First-principles data

crystal & space group & functional & result \\
\hline
Cu$_3$Zn(OH)$_6$Cl$_2$ & R$\bar{3}$m & r²SCAN & average frequency weighted by the Cu partial VDOS 194 cm^-1; average frequency weighted by the Zn partial VDOS 166 cm^-1; average frequency weighted by the O partial VDOS 454 cm^-1; average frequency weighted by the H partial VDOS 1658 cm^-1; average frequency weighted by the Cl partial VDOS 146 cm^-1 \\
ordered In$_{0.875}$Al$_{0.125}$Sb & F$\bar{4}$3m & r2SCAN+rVV10 & average frequency weighted by the In partial VDOS 115 cm^-1; average frequency weighted by the Al partial VDOS 257 cm^-1; average frequency weighted by the Sb partial VDOS 122 cm^-1 \\
NiPt$_3$Si$_4$ & P2$_1$/m & r²SCAN & average frequency weighted by the Ni partial VDOS 177 cm^-1; average frequency weighted by the Pt partial VDOS 115 cm^-1; average frequency weighted by the Si partial VDOS 303 cm^-1 \\
ZnMn3O7 & R-3 & r2SCAN+U & average frequency weighted by the Zn partial VDOS 185 cm^-1; average frequency weighted by the Mn partial VDOS 344 cm^-1; average frequency weighted by the O partial VDOS 495 cm^-1 \\
LaAsP$_4$ & P2$_1$/m & r²SCAN & average frequency weighted by the La partial VDOS 106 cm^-1; average frequency weighted by the As partial VDOS 153 cm^-1; average frequency weighted by the P partial VDOS 293 cm^-1 \\
ordered ZnTe$_{0.8}$Se$_{0.2}$ & P3m1 & r2SCAN+rVV10 & average frequency weighted by the Zn partial VDOS 142 cm^-1; average frequency weighted by the Te partial VDOS 118 cm^-1; average frequency weighted by the Se partial VDOS 143 cm^-1 \\
Sc3NiC4 & Immm & r²SCAN & average frequency weighted by the Sc partial VDOS 270 cm^-1; average frequency weighted by the Ni partial VDOS 234 cm^-1; average frequency weighted by the C partial VDOS 556 cm^-1 \\
YCoAl2 & Cmcm & r²SCAN & average frequency weighted by the Y partial VDOS 132 cm^-1; average frequency weighted by the Co partial VDOS 181 cm^-1; average frequency weighted by the Al partial VDOS 265 cm^-1 \\
RuIrO4 & Cmmm & r²SCAN & mean vibrational frequency 436 cm^-1; T$_D$ derived from the average phonon frequency 836 K; width of the widest forbidden frequency range between phonon bands 51 cm^-1; ZPVE 81.1 meV atom⁻¹; specific heat c$_v$ at 298 K 0.288 kJ/(kg K) \\
BaSr$_2$F$_6$ & I4/mmm & r²SCAN & average frequency weighted by the Ba partial VDOS 116 cm^-1; average frequency weighted by the Sr partial VDOS 143 cm^-1; average frequency weighted by the F partial VDOS 238 cm^-1 \\
Cs3Na2SnP3 & Cmce & r2SCAN+rVV10 & average frequency weighted by the Cs partial VDOS 56 cm^-1; average frequency weighted by the Na partial VDOS 169 cm^-1; average frequency weighted by the Sn partial VDOS 130 cm^-1; average frequency weighted by the P partial VDOS 204 cm^-1 \\
Ba$_2$MnB$_6$O$_{12}$ & R$\bar{3}$ & r2SCAN+U & average frequency weighted by the Ba partial VDOS 99 cm^-1; average frequency weighted by the Mn partial VDOS 184 cm^-1; average frequency weighted by the B partial VDOS 908 cm^-1; average frequency weighted by the O partial VDOS 517 cm^-1 \\